DFT results

BiNbO4 in P-1 by r²SCAN → net moment 0.00 μB/atom
Sc15WRu8OsPt7 in R3m by r²SCAN → net moment 0.00 μB/atom
W35C37 in P3m1, no. 156 by r²SCAN → net moment 0.00 μB/atom
Mo14V14PoO76 in R3, no. 146 by r2SCAN+rVV10 → net moment 0.00 μB/atom
Mo8Al3N16 in R-3m, no. 166 by r²SCAN → net moment 0.00 μB/atom
Bi3Ge3O11 in Pn-3, no. 201 by r²SCAN (remark: the magnetic order is undecided) → net moment 0.03 μB/atom
Sb4B3N3 in P321 by r²SCAN → net moment 0.00 μB/atom
Cu31YCa16O64 in P1, no. 1 by r2SCAN+U → net moment 0.00 μB/atom